With r²SCAN, we obtain for the FeRhPd(100) surface in P4/nmm (6.7-Å-thick slab) a density of states within about 0.2 eV of the Fermi level of 0.779 states/eV per atom, a spin polarisation near the Fermi level of -27.80 % and a largest spin moment on one atom of 3.350 μB.
With vdW-DF-cx, we obtain for the Cd2HgSSe2(11-20) surface in P3m1 (10.6-Å-thick slab) an electron affinity of 4.73 eV.
Calculations on a two-dimensional (2D) nanosheet of ZrReS4 in C2/m (1L) with rVV10 yield a density of states within about 0.2 eV of the Fermi level of 0.499 states/eV per atom.
Calculations on Al5GaP5As in P1 with PBEsol yield a formation energy of -0.52 eV per atom.
Calculations on a two-dimensional (2D) nanosheet of Nb7S12 in C2/m (1L) with vdW-DF3-opt2 (remark: doubtful: it includes the strain energy of another functional's geometry) yield a formation energy of -1.26 eV per atom.
Calculations on the (311) surface of fluorite-type PtAl2 in Fm-3m (3.6 Å film) with r²SCAN yield a surface energy of 1.82 J/m².
Calculations on arsenic at the tellurium position (site 2 of 3) in ordered Zr0.5Ti0.5Se1.25Te0.75 in P1 (1/9 substitution) with rVV10 yield a lattice constant a of 6.544 Å, a lattice constant b of 7.396 Å, a lattice constant c of 7.403 Å, a mean distance from the doped site to its 3 nearest neighbours of 2.648 Å and a change in volume per atom of -0.993 %.
With OFR2, we obtain for a neutral vacant nitrogen site (site 2 of 3) in In6N5As in Cm (36-atom supercell, referenced to the pure elements) (remark: doubtful: it includes the strain energy of another functional's geometry) a formation energy of 1.28 eV.
Calculations on GaSbO4 in Pnc2 with r²SCAN yield a volume of 10.6 Å³ per atom.
With LDA, we obtain for the CaHOF(100) surface in Pmn21 (10.6-Å-thick slab) an ionization potential of 6.10 eV.
With r2SCAN-L, we obtain for RuNi4Ga5 in P4/mmm (remark: doubtful: it includes the strain energy of another functional's geometry) a formation energy of -0.33 eV per atom.
With MACE-MPA-0 (machine-learned potential), we obtain for ordered LaAl0.75In0.25O in I4mm a highest zone-centre vibration of the computed cell of 492.9 cm⁻¹ and an energy of mixing from LaInO and LaAlO in the P4/nmm structure of 0.398 meV/atom.